We ran r2SCAN on a (110) film of RhCu4Al5 (about 9 Å thick ({310} on the underlying cubic axes)) and found that its work function φ is 4.30 eV.